When Ba₇Cr(BO₃)₆ (space group P-1) is calculated with r2SCAN+U, the electron effective mass along an axis tilted 9 degrees from [1−1−1] is 30 m_0 and the electron eff. mass (20° off the (100) normal) is 43 m_0.

When NaLiPu2S4 (space group Cmcm) is calculated with r2SCAN, the electron effective mass along [100] is 18 m_0, the electron effective mass along b is 28 m_0 and the electron effective mass along c is 46 m_0.

We ran r2SCAN+U on Y3FeO6 (space group Cmc21) and found that its electron effective mass along [100] is 10 m_0, its electron effective mass along c is 12 m_0 and its electron effective mass along b is 18 m_0.

We ran r2SCAN on PtF₄ (space group P2₁2₁2₁) and found that its electron effective mass along [100] is 5.1 m_0, its electron effective mass along c is 9.0 m_0 and its electron effective mass along b is 16 m_0.

We ran r2SCAN+rVV10 on Sr₂SiSe₄ (space group Pnma) and found that its electron effective mass along c is 0.65 m_0, its electron effective mass along b is 0.68 m_0 and its electron effective mass along [100] is 7.3 m_0.

We ran r2SCAN+rVV10 on C22H24N2O6 (space group P-1) and found that its electron effective mass along b is 2.1 m_0 and its electron effective mass perpendicular to the bc plane is 18 m_0.

We ran r2SCAN on SrBiO(BO₃) (space group P2₁/c) and found that its electron eff. mass (18° off the (100) normal) is 0.82 m_0, its electron effective mass along b is 1.1 m_0 and its effective mass of electrons at an angle of 18° to the crystallographic c axis is 1.6 m_0.

We ran r2SCAN+rVV10 on Co₃Ta₄Se₁₂ (space group P-1) and found that its m_e* (4° from [100]) is 0.18 m_0, its conduction-band effective mass 2° off the ac-plane normal is 1.2 m_0 and its electron effective mass in a direction tilted 3 degrees from the perpendicular to the ab plane is 4.3 m_0.

We ran r2SCAN on Rb₂TeO₃ (space group C2/m) and found that its electron eff. mass (2° off the (100) normal) is 0.92 m_0, its electron effective mass along b is 1.3 m_0 and its effective mass of electrons at an angle of 2° to the crystallographic c axis is 2.8 m_0.

When Ti(PO₄)F (space group C2/c) is calculated with r2SCAN, the effective mass of electrons at an angle of 7° to the crystallographic c axis is 1.9 m_0, the electron eff. mass (7° off the (100) normal) is 2.2 m_0 and the electron effective mass along b is 12 m_0.

We ran r2SCAN on CaYCuS₃ (space group P2₁/m) and found that its electron effective mass along b is 0.33 m_0 and its electron effective mass along [100] is 0.41 m_0.

When V2OF5 (space group C2) is calculated with r2SCAN+U, the electron eff. mass (7° off the (100) normal) is 12 m_0, the effective mass of electrons at an angle of 7° to the crystallographic c axis is 19 m_0 and the electron effective mass along b is 20 m_0.

We ran r2SCAN on TlAg2HgF8 (space group F222) and found that its electron effective mass along c is 5.3 m_0 and its electron effective mass along [100] is 9.2 m_0.

When CaReO₄Cl·2H₂O (space group Cmcm) is calculated with r2SCAN, the electron effective mass along [100] is 1.6 m_0, the electron effective mass along c is 1.8 m_0 and the electron effective mass along b is 3.0 m_0.

We ran r2SCAN on Rb₂CuPdF₆ (space group I4/mmm) and found that its electron effective mass in the ab plane is 2.0 m_0 and its electron effective mass along c is 8.4 m_0.

We ran r2SCAN+rVV10 on C14H38N8NiO12 (space group P-1) and found that its conduction-band effective mass 6° off the ac-plane normal is 8.6 m_0 and its electron effective mass along [100] is 11 m_0.